{"compound": "otherwise H-covered 4H-SiC(0001)", "system": "reaction NH3(g) → NH2* + H* (dissociative adsorption) at two neighbouring top atoms (bare Si and bare Si), 0.98 nm² cell", "method": "rev-vdW-DF2//r²SCAN+rVV10", "remark": "r2SCAN+rVV10 missed its lab check on barriers; a spin crossing wasn't calculated; its electronic state is in doubt", "transition-state energy (relative to the separated reactants) [eV]": -1.76}